DFT results

1. alpha-cristobalite SiO2 (101) surface carrying 4.9 × 10¹⁴ single silanols/cm², band of the symmetric Si-N stretch of N bonded to two C and Si (one mode per cell) at the reacting site after the step O-H* + SiMe2(NMe2)2 → O-SiMe(NMe2)2* + CH4, 1.6 nm² surface cell: r2SCAN+rVV10 (remark: the product may have lower forms) mean bond distance of the stretching bonds 1.737 angstrom, interatomic force constant along the bond axis, from the Cartesian Hessian 18.7 eV/Å²
2. bare silicon (001) surface with a 2×1 reconstruction, band of the antisymmetric Ge-H stretch of GeH3 bonded to Ge (2 modes per cell) at the reacting site after the step GeH4(g) → GeH3* + H* (at neighbouring atoms of two dimers in one row (bare Si and bare Ge)), 2.4 nm² surface cell: r2SCAN+rVV10 (remark: the product may have lower forms) mean bond distance of the stretching bonds 1.526 angstrom, interatomic force constant along the bond axis, from the Cartesian Hessian 16.0 eV/Å²